Within HSE12s, Fe substituting for Co in MgLa2CoC [P4/mmm] (1 in 6) is found to have a density of states N(E) averaged over approximately EF ± 0.4 eV of 0.536 states/eV per atom.